First-principles data

We ran TASK on an O-vacancy–2H complex near the interface of a HfO$_2$ overlayer on GaN(0001) (0.8 Å into amorphous HfO$_2$ from interface 1 (Ga face, (0001), of GaN)) (remark: one site in one model; one charge is only metastable; the passivant doesn't stay bonded at the defect; the same calculation in HSE06 missed its lab check) and found that its (+2/+1) charge transition level above the VBM of GaN is 4.09 eV.

We ran TASK on an N dangling bond (backed by two Si) with added F near the interface of Si3N4 on the polar faces of GaN (5.4 Å into the amorphous Si3N4 from interface 1, the Ga face, (0001), of GaN against Si3N4) (remark: one site in one model; one charge is only metastable; the glass itself may hold the carrier; a lower structure may be missing; the passivant doesn't stay bonded at the defect; the defect moves or rebonds away from this site; a nearby site is lower; a lower state of another sort isn't counted; the same calculation in HSE06 missed its lab check) and found that its (0/-1) charge transition level above the VBM of GaN is -0.35 eV.

We ran r²SCAN on a near-interface H_i at the GaN(1$\bar{1}$00)/SiO$_2$ interface (depth 1.3 Å in GaN from interface 2, N-bonded (1) at charge +1, Ga-bonded (3) at charge -1) (remark: one site in one model; one charge is only metastable; the H stays a proton, with its electrons on the stack's own atoms; its depth differs with its charge; the same calculation in HSE06 missed its lab check) and found that its (0/-1) charge transition level above the VBM of GaN is 2.38 eV.

When an O vacancy with 2 N in place of 2 O beside it near the interface of Al2SiO5 on GaN(0001) (0.8 Å into the amorphous Al2SiO5 from interface 1, the Ga face, (0001), of GaN against Al2SiO5) is calculated with r²SCAN (remark: one site in one model; includes a wider rearrangement of the stack; its depth differs with its charge; the same calculation in HSE06 missed its lab check), the (0/-1) charge transition level above the VBM of GaN is 2.08 eV and the (-1/-2) charge transition level above the VBM of GaN is 2.19 eV.

When a near-interface O_i at the GaN(0001)/Al$_2$O$_3$ interface (0.1 Å into the amorphous Al2O3 from interface 2, the N face, (000-1), of GaN against Al2O3, bonded to 3 Al at charge 0, bonded to 3 Al at charge -2) is calculated with TASK (remark: one site in one model; a metastable level in HSE06; includes a wider rearrangement of the stack; the defect moves or rebonds away from this site; not converged with the cell's size; its depth differs with its charge; the same calculation in HSE06 missed its lab check), the (0/-1) charge transition level above the VBM of GaN is 1.00 eV and the (-1/-2) charge transition level above the VBM of GaN is 0.58 eV.